r2SCAN+rVV10 run on H-covered Si(001)-(2×1) with rebonded SB step edges, apart from the reacting sites, reaction Si2H6(g) → Si2H5* + H* (dissociative adsorption) at two neighbouring rebonded atoms at a step's foot (bare Si and bare Si), lateral cell area of 4.73 nm² finished: zero-point vibrational energy (ZPVE) correction to the barrier height, measured from the adsorbed state = -0.05 eV, ZPE correction to the transition state energy, referenced to the separated reactants = -0.03 eV, ZPE contribution to the adsorption energy of the precursor state before reaction = 0.01 eV, change in zero-point energy from the separated reactants to the product = 0.05 eV
HSE06 hybrid DFT run on a regular Hf-O bond near the interface of amorphous HfO2 on amorphous SiO2, 2.1 Å into the amorphous HfO2 from interface 1, total charge 0, reaction: Hf-O + HF → Hf-F + H-O (remark: one path at one site in one model; the end is hardly a minimum; not checked against measurements) finished: reverse energy barrier = 0.02 eV, energy of the final state relative to the initial state = 1.15 eV